## Ca2Pt3O8 (R-3m)
DFT (PBE) results
E_form: -1.38 eV/atom